First-principles data

| formula | symmetry | case | functional | remark | result |
|---|---|---|---|---|---|
| 4H-CSi | P6$_3$mc, hexagonal | $\mathrm{H_{i}}$-$\mathrm{H_{i}}$ complex, 4H polytype, charge 0, atom: Si with 4 C at 1.87 to 1.92 Å, 1.9 Å from the defect | r2SCAN ΔSCF | such values missed their lab check; the frozen core may make Si's shifts 10 to 20% too large | Si 2p core-level shift relative to the same site in the perfect crystal 0.07 eV; ΔE$_B$(Si 2p) relative to the perfect-crystal Si site average 0.09 eV; Si 2p BE shift due to initial-state effects, relative to the same lattice site in the pristine bulk 0.12 eV; final-state relaxation contribution to the Si 2p BE shift from the perfect-lattice value at the same site -0.05 eV |
| amorphous indium gallium oxide (In:Ga = 3:1 in atomic ratio) with interstitial hydrogen | - | -1 charge state, OH with O bonded to In×3 (2.15/2.34/2.37 Å), d(H···O) = 2.14 Å to the next O | r2SCAN | a learned potential made the glass; this method's wavenumbers just missed their lab check | harmonic wavenumber of the O–H stretching mode 3588 cm-1; O–H distance 0.975 Å; Bader charge of H 0.59 e |
| amorphous indium gallium zinc oxide with an atomic ratio of In:Ga:Zn = 1:3:2 | - | O atom (bonded to 2 Ga and 1 Zn; to 2 Ga and 2 Zn without the defect; 3.30 Å from the defect) at an O vacancy holding one H (charge -1; as H on metal; the missing O was bonded to 3 Ga and 1 Zn; nearest metals Ga at 2.0 Å, Ga at 2.2 Å, Ga at 2.4 Å, Zn at 2.4 Å and Ga at 3.0 Å) | LAK on r2SCAN geometries | such values missed their lab check; a learned potential made the glass; it may ionize in a larger cell; metals trap two of the electrons, and in HSE06 such forms are almost never as stable as charge +1; includes a lasting rearrangement of the glass | ¹⁷O C_Q -3.71 MHz |
| polar orthorhombic (Pca21) Hf0.25Zr0.75O2 | - | stress-free, one quasi-random Zr24Hf8O64 cell, single domain, axis 1 the long one and 3 along the polarization as counted from fluorite | r2SCAN | not checked against measurements | piezoelectric constant e$_{33}$ -1.43 C/m2; piezoelectric constant e$_{31}$ -1.90 C/m2; piezoelectric constant e$_{32}$ -1.78 C/m2; piezoelectric constant e$_{15}$ -0.30 C/m2; piezoelectric constant e$_{24}$ 0.71 C/m2 |
| Ge$_2$Sc | Cmcm, orthorhombic | - | RPBE | not checked against measurements | S$_F$, summed over both spins 23.6 Å⁻²; mean Fermi velocity v$_F$ 7.72 ×10⁵ m/s; density of states at the Fermi level 0.401 states/(eV atom) |
| breaking in water of the silicon–oxygen bond of Si(OSiH$_3$)(OH)$_2$-OSiH$_3$, a cluster mimicking SiO$_2$, by NH$_2$OH binding through its own oxygen | - | 3 extra explicit H2O, [etchant] = 1 M, associative pathway | ωB97M-V/SMD//B3LYP-D4 | this method missed its lab check | relative Gibbs energy of the pre-reactive complex (25 °C, separated reactants as zero) 24.6 kJ/mol; first transition-state free energy referenced to the reactants at infinite separation (silicon–oxygen bond formation, 25 °C) 45.1 kJ/mol; Gibbs free energy change for forming the intermediate adduct from the separated reactants at 25 °C 37.1 kJ/mol; free energy of the second transition state (Si–O bond breaking) relative to the isolated reactants at 25 °C 92.6 kJ/mol; free energy of the product complex with respect to the isolated reactants at 25 °C 43.0 kJ/mol |
| Nb in place of Zr at the 180° domain wall on (010) in polar orthorhombic (Pca21) ZrO2 | - | with the tetragonal pattern reversed and the polar layers in register, which is locally Pbca, charge +1, defect at (0, 0, 0) of the non-polar parent's cell, one defect per 54 Å² of wall, wall moving with oxygen crossing the cation plane | LDA on r2SCAN+rVV10 geometries | not checked against measurements; uncorrected for its images' field, which can attract the wall | domain-wall step barrier through the defect, easier direction 0.753 eV; energy barrier for the domain wall to step through the defect in the harder direction 0.773 eV; highest overall energy barrier for domain-wall motion past the defect in the easier direction 0.787 eV; maximum cumulative energy rise as the domain wall passes the defect, harder direction 0.788 eV |
| reaction 1/2 [RuF5]2(g) + 5/2 N2H4(g) → Ru(s) + 5/2 NHNH(g) + 5 HF(g) | - | - | optB88-vdW//rev-vdW-DF2 | this method missed its lab check, putting depositions too far uphill | ZPE-uncorrected reaction energy (electronic energies only) 0.17 eV; free energy of reaction, ΔG$_r$, at 200 °C and a partial pressure of 1 bar for each gas -3.30 eV; free energy of reaction, ΔG$_r$, at 300 °C and a partial pressure of 1 bar for each gas -3.94 eV; free energy of reaction, ΔG$_r$, at 400 °C and a partial pressure of 1 bar for each gas -4.58 eV |
| CH$_2$NH* dissociation to CH$_2$N* + H* on the NiSi(111) surface exposing both Ni and Si | - | - | harmonic transition-state theory on optB88-vdW//rev-vdW-DF2 | the same calculation in rev-vdW-DF2 missed its lab check on barriers | log10 k$_{fwd}$ (s⁻¹) at 200 °C -1.1; log10 k$_{fwd}$ (s⁻¹) at 300 °C 1.4; log10 k$_{fwd}$ (s⁻¹) at 400 °C 3.2; log10 of the reverse rate constant in s⁻¹ at 300 °C, per site at unit coverages -0.6; log10 of the reactive sticking probability at 300 °C 0.0 |
| gaseous 2-dimethylaminoethanol (Hdmae) | - | C atom (bonded to 2 H, O and C), isolated molecule | PBEsol ΔSCF on r2SCAN+rVV10 geometries | - | carbon 1s ionisation energy referred to the vacuum level and calibrated against one measured line 291.97 eV; C 1s binding energy shift relative to C bonded to 4 H in gas-phase CH$_4$ 1.13 eV |
| cristobalite-like GeSe$_2$ | I$\bar{4}$2d, tetragonal | $\mathrm{Cl_{Se}}$, atoms exchanged with reservoirs of the pure elements | HSE06 | not checked against measurements | defect formation energy E^f for a mid-gap Fermi level 0.25 eV; defect charge state q (E$_F$ at midgap) 1 e; E$_f$(q = +1, E$_F$ = E$_{VBM}$) -0.99 eV; E$_f$(q = -1, E$_F$ = E$_{VBM}$) 1.78 eV |
| NiAl(110) slab with one Zn atom substituted at the Al site 2.1 Å below its Al/Ni-terminated surface | - | - | RPBE on rescaled rev-vdW-DF2 geometries | the same calculation in rev-vdW-DF2 missed its lab check on pure metals | reaction energy ΔE for host + Zn(s) → Zn-substituted host + Al(s) 0.88 eV; segregation energy E$_{seg}$ with respect to the same type of site at a depth of 4.2 Å (negative if this site is favoured) 0.10 eV |
| Cu(111) (clean) vs. a-SiO$_2$ (4.1 OH nm⁻²) | - | initial uptake of tetraisopropoxohafnium after the inhibitor (dimethylamino)trimethylsilane (100 Pa; a full layer wherever it stays), partial pressure of the precursor: 10 Pa | transition-state theory on rev-vdW-DF2//r2SCAN+rVV10 (no better than guessing on published processes) | this method missed its lab check on sticking probabilities; first steps on ideal surfaces, not a film's selectivity; one patch of a glass that a learned potential made; the limits are for a further step that takes 1 s or no time; the slab has a lower form; this approach missed its lab check on selectivity; uptake on Cu(111) may be too high; uptake on SiO2 may be too high | lower bound on the orders of magnitude by which uptake is faster on Cu(111) than on SiO$_2$ at 150 °C 17.1; lower bound on the orders of magnitude by which uptake is faster on Cu(111) than on SiO$_2$ at 250 °C 14.3; upper limit of the common logarithm of the uptake rate on Cu(111) divided by that on SiO$_2$, 150 °C 19.9; upper limit of the common logarithm of the uptake rate on Cu(111) divided by that on SiO$_2$, 250 °C 17.5 |
| indium gallium oxide (amorphous, 1 In per 5 Ga) | - | O atom (neighbours Ga at 1.86 Å (which has 5 O), Ga at 1.87 Å (4 O), Ga at 1.90 Å (5 O); 3.82 Å from the defect) at an O vacancy (charge 0; the missing O was bonded to 3 Ga; nearest metals Ga at 1.5 Å, Ga at 1.8 Å, Ga at 2.1 Å, Ga at 3.2 Å and Ga at 3.5 Å) | r2SCAN ΔSCF | not checked against measurements; a learned potential made the glass | O 1s BE shift vs. mean O BE of the defect-free film 0.55 eV |
| HfZrO4 | Pc | Mg on Hf's site next to N on O's site, an ordered alloy, in its lowest form at each charge | DD-r2SCAN | not checked against measurements | relaxation volume in charge state +3 with the Fermi level at the valence band maximum 6.7 Å^3; relaxation volume at charge +3, Fermi level at the bottom of the conduction band 13.2 Å^3; strain derivative of the defect formation energy, dE_f/dε, for biaxial tension in the (001) plane, q = +3, E$_F$ at the VBM -98 meV/%; strain derivative of the defect formation energy under uniaxial tension along [100], charge state +3, Fermi level at the VBM -61 meV/% |
| wz-GaN | - | ε = -1% (biaxial), (0001) film, collective wurtzite-to-wurtzite inversion via the layered-hexagonal geometry | r2SCAN+rVV10 | - | transition-state volume per cation 22.13 Å^3; c/a ratio in the transition-state geometry 1.643; theoretical electronic band gap (at the transition state) 2.68 eV |
| graphite(0001) surface | - | one impact of a neutral 14 eV Ar atom, approach at 45° from perpendicular, extrapolated incoming path passing two first-layer C atoms at 2.00 and 1.01 Å, target temperature 0 K, depth increasing inward from the highest host atom | r2SCAN molecular dynamics | one trajectory, not a mean | kinetic energy (KE) of the bombarding particle after 45.6 fs 5.87 eV; kinetic energy (KE) of the bombarding particle after 57.7 fs 6.14 eV; kinetic energy (KE) of the bombarding particle after 69.6 fs 6.21 eV; kinetic energy (KE) of the bombarding particle after 81.5 fs 6.31 eV; kinetic energy (KE) of the bombarding particle after 93.2 fs 6.33 eV; kinetic energy (KE) of the bombarding particle after 105 fs 6.33 eV |
| β-Si3N4(0001) with 6.0 NH2 and 6.0 NH per nm² | - | Si atom (in C6H15O3Si; bonded to 3 O, and to N of the surface) of the adsorbed product of the step N-H* + Si(OEt)4 → N-Si(OEt)3* + EtOH, coverage 0.67 per nm² | PBEsol ΔSCF on r2SCAN+rVV10 geometries | its lab check passed, but had no case like this; the product may have lower forms | BE(Si 2p3/2) relative to E$_{vac}$ of the surface prior to adsorption (single-line experimental calibration) 105.91 eV; ΔBE(Si 2p3/2) vs. the substrate peak 1.36 eV |
| glassy LaAlO$_3$ | - | reaction La-O + NH3 → La-NH2 + H-O of one molecule with one La-O bond, at one 2.59 Å bond picked as typical, with the attacked La bonded to 7 O, and the leaving O to 1 Al and 3 La at angles of 92°, 99° and 102° to the bond, in the product | r2SCAN+rVV10 | a learned potential made the glass; other bonds change too | distance of the departing oxygen atom from the attacked lanthanum atom 4.07 Å; internuclear distance r between the attacked lanthanum and the nitrogen of the attacking molecule 2.57 Å; N–H distance (N from the molecule, H the transferred atom) 5.33 Å; distance d(O–H) between the leaving and transferred atoms 1.01 Å |
| scission of surface-bound COH into surface-bound OH and a carbon adatom on Mo(110) | - | - | r2SCAN+rVV10//rev-vdW-DF2 | the same calculation in rev-vdW-DF2 missed its lab check | E$_{TS}$ − E$_{IS}$, with the adsorbed reactant as initial state 0.76 eV |
| Al3Sc | Pm-3m | L12 structure, in tension along [100], other stresses relaxed | r2SCAN | past the first instability in r2SCAN | Cauchy stress at 30% tensile strain 19.4 GPa; Cauchy stress at 32.5% tensile strain 19.2 GPa; Cauchy stress at 35% tensile strain 18.8 GPa |
| gaseous ZnH(OtBu) | - | name: (tert-butoxo)hydridozinc | CCSD(T)//ωB97X-D3(BJ) | not checked against measurements | vertical IE 9.47 eV; adiabatic ionization potential 9.08 eV |
| m-HfO$_2$ | - | $\mathrm{Ti_{Hf}}$, charge -1, spin 1/2, about C1 symmetry, nucleus: Hf with 7 O at 2.07 to 2.26 Å, 3.42 Å from the atom with the most spin | r2SCAN on HSE06 geometries | - | net unpaired spin inside the atomic Voronoi polyhedron 0.004 electrons |
| one Pb atom on free-standing pristine monolayer 1H-TaS2 | - | - | rev-vdW-DF2 | not checked against measurements | penetration barrier through the sheet from the landing site 6.40 eV |
| gaseous HfF2(NH3) | - | name: amminedifluorohafnium | binary-encounter-Bethe (BEB) theory on Hartree-Fock orbitals with an ωB97M-V threshold | not checked against measurements; Hartree-Fock's electronic state may differ from DFT's; the spin-orbit correction may lower a closed shell slightly too much | Maxwellian electron-impact ionization rate coefficient at T$_e$ = 2 eV 2e-15 m³/s; Maxwellian electron-impact ionization rate coefficient at T$_e$ = 3 eV 7.7e-15 m³/s; Maxwellian electron-impact ionization rate coefficient at T$_e$ = 5 eV 2.7e-14 m³/s; Maxwellian electron-impact ionization rate coefficient at T$_e$ = 10 eV 8.8e-14 m³/s |
| amorphous In-Ga-Zn oxide (In:Ga:Zn = 10:1:1) | - | O atom (bonded to 4 In; 3.02 Å from the defect) at an O vacancy holding one H (charge -1; as H on metal; the missing O was bonded to 3 In; nearest metals In at 2.1 Å, In at 2.2 Å, In at 2.3 Å, In at 2.6 Å and In at 3.6 Å) | r2SCAN | not checked against measurements; a learned potential made the glass; it may ionize in a larger cell; metals trap two of the electrons, and in HSE06 such forms are almost never as stable as charge +1; without the cell's charged background, about 0.2 eV higher per unit of positive charge; with the core hole its sign may differ | initial-state O 1s core-level binding energy shift relative to the O average in the defect-free film 0.20 eV; O 1s binding energy shift in the initial-state approximation, relative to the same atom without the defect 0.23 eV |
| bixbyite In$_2$O$_3$ | Ia$\bar{3}$, cubic | $\mathrm{V_{In}}$, charge +2, spin 3/2, on the In site with 6 O at a mean 2.19 Å, about C2 symmetry, nucleus: O with 3 In at 2.17 to 2.27 Å, with the most spin, mean of 2 alike | HSE06 | a lower, rearranged state exists; the state is in doubt; the ground state is unsure | isotropic ¹⁷O HFCC -16.0 MHz; anisotropic ¹⁷O hyperfine coupling constant b (A∥ = a + 2b) -43.7 MHz; ¹⁷O C$_Q$ -14.6 MHz; η 0.18; net unpaired spin inside the atomic Voronoi polyhedron 0.913 electrons; local s-channel spin population (PAW-sphere projection) 0.013 electrons |
| GaInO$_4$Zn | R3m, rhombohedral | $\mathrm{Al_{In}}$, ordered model, q = 0, defect density 1e20 cm⁻³, orientational average | r2SCAN + T-matrix and Boltzmann transport | this method missed its lab check; the real, disordered material conducts heat much less well | κ$_L$ at 200 K 38.4 W/(m·K); κ$_L$ at 400 K 16.3 W/(m·K); κ$_L$ at 600 K 10.4 W/(m·K) |
| CTi | Fm$\bar{3}$m, cubic | Cu diffusion by exchange with a vacancy, substituting for Ti, as a complex with a vacant Ti site | RPBE on r2SCAN geometries | the same calculation in r2SCAN missed its lab check; a lower path may be missing | diffusion activation energy at constant vacancy concentration 1.96 eV |
| Al adatom on the Al-terminated D0_22 Al$_3$Ti(101) surface | - | most stable termination, unreconstructed | PBEsol | not checked against measurements | 300 °C effective formation energy referred to the bulk crystal at stoichiometry 0.66 eV |
| C-doped Σ11 (113)[1$\bar{1}$0] symmetric tilt grain boundary in fcc Ir | - | most energetically favourable site, 1 impurity atom per 0.86 nm² | r2SCAN | - | minimum C-Ir distance from the solute 1.96 Å; Bader charge of the C solute -0.60 e; Voronoi volume of the C solute 9.3 Å^3 |
| gas-phase dissociative electron attachment e⁻ + AsCl2(NHMe) → AsCl(NHMe)⁻ + Cl | - | - | CCSD(T)//ωB97X-D3(BJ) | not checked against measurements | 0 K thermochemical threshold energy 1.88 eV |